First-principles data

Q: What does DFT (PBEsol) give for Cd3MgS3Se (space group Pmm2, #25)?
A: The energy per atom referenced to the Pmmm atomic arrangement is -3.736 meV per atom.

Task: estimate the PET-OMat-S (machine-learned potential) result for GaHgZnV (space group Amm2, #38).
Answer: energy per atom referenced to the Pmmm atomic arrangement 5.787 meV per atom

Task: estimate the r2SCAN meta-GGA result for AuCs4H3 (space group Fmmm, #69) (ordered Fmm2 structure).
Answer: energy per atom referenced to the Pmmm atomic arrangement 0.049 meV per atom

Q: What does MACE-MPA-0 (machine-learned potential) give for MgSnS2 (space group Pmm2)?
A: The energy per atom referenced to the Pmmm atomic arrangement is 15.47 meV per atom.

Q: What does DFT (PBEsol) give for Y2ScInN4 (space group Pmm2)?
A: The energy per atom referenced to the Pmmm atomic arrangement is -18.02 meV per atom.

Task: estimate the OFR2 result for Mn2Nb5Ta5 (space group Pmm2, #25) (ordering with Pmm2 symmetry, 52% of pairs unlike) (remark: doubtful: it includes the strain energy of another functional's geometry).
Answer: energy per atom referenced to the Pmmm atomic arrangement 6.032 meV per atom

Task: estimate the r2SCAN meta-GGA result for Sn2CdPbTeSe3 (space group Fmmm, #69).
Answer: energy per atom referenced to the Pmmm atomic arrangement 3.787 meV per atom

Task: estimate the vdW-DF3-opt1 result for Mn4TaTi3 (space group C2/m, #12) (remark: doubtful: it includes the strain energy of another functional's geometry).
Answer: energy per atom referenced to the Pmmm atomic arrangement -2.707 meV per atom